formula; symmetry; functional; total magnetic moment per atom [μB per atom]
CaPa2N4; Cmcm; DFT (r2SCAN); 0.00
monoclinic KSbS2; No. 15; hybrid DFT (HSE06); 0.00
trigonal NiHfS2; No. 156; DFT (r2SCAN); 0.00
ScGeSi; Cmcm; DFT (PBEsol); 0.00
tetragonal Li2ZnAlSi2; No. 115; DFT (r2SCAN); 0.00
tetragonal RbBiF6; No. 84; DFT (r2SCAN); 0.00
tetragonal ScMg2CSb; No. 123; LAK; 0.00
SrMg4Ge; Cmcm; DFT (r2SCAN); 0.00
tetragonal Zr2As3Se; No. 99; r2SCAN+rVV10; 0.00
Cd3SiO5; R3m; hybrid DFT (HSE06); 0.00
ZnAs2; P21/c; hybrid DFT (HSE06); 0.00
orthorhombic MgCdPtO4; No. 74; DFT (r2SCAN); 0.00
orthorhombic BaMg2CoH8; No. 47; r2SCAN+rVV10; 0.00
orthorhombic GaAl; No. 36; DFT (r2SCAN); 0.00
triclinic SbI3Br2Cl6; No. 2; r2SCAN+rVV10; 0.00
CdI2-type NiO2; -; r2SCAN+U+rVV10; 0.00
Ba2N2Cl; C2/c; r2SCAN+rVV10; 0.04
Si6IBr; P2/m; r2SCAN+D4; 0.00
monoclinic Li2B2C; No. 8; r2SCAN+rVV10; 0.00
cubic SnCl4; No. 215; r2SCAN+rVV10; 0.00
LiBaScF6; F-43m; DFT (r2SCAN); 0.00
trigonal KBaScF6; No. 143; DFT (r2SCAN); 0.00
ScOCl; Pmmn; rev-vdW-DF2; 0.00
tetragonal YCd2Sn; No. 123; DFT (r2SCAN); 0.00